Computed values

When Li_Sr in Ca1 Sn1 Sr1 [Pnma] is calculated with r2SCAN with HSE06 band edges, the transition level above valence band (0/-1) is 0.01 eV and the transition level below conduction band (0/-1) is 0.66 eV.

We ran r2SCAN meta-GGA on the (010) surface of Gd3GaO6 [Cmc21] (ending in 2 O over O, from the bulk band edges) and found that its electron affinity is 2.7 eV.

When S on As's site in Cs3AsS4 [Pnma] (in the growth that favours it most) is calculated with r2SCAN+rVV10 with HSE06 band edges, the formation energy with Fermi level at valence band top (charge +1) is -0.53 eV, the formation energy with Fermi level at valence band top (charge 0) is 1.56 eV and the formation energy with Fermi level at valence band top (charge -1) is 3.89 eV.

We ran r2SCAN with HSE06 band edges on interstitial Li in α-GaPO4 [P3121] (remark: further charges may be stable) and found that its emission width at 300 K (hole capture at charge 0) is 0.97 eV.